DFT results

orthorhombic SrSiO3 (strontium metasilicate) [Pna2_1, No. 33] was studied in DD-PBE0, where its theoretical max. energy gap near EF equals 8.373 eV and its theoretical energy separation between the highest filled and lowest empty states equals 8.373 eV.
WMoCu2Al8 [P312] was studied in HSE06, where its near-Fermi-level density of states (DOS, window half-width ≈ 0.4 eV) equals 0.432 states/eV per atom.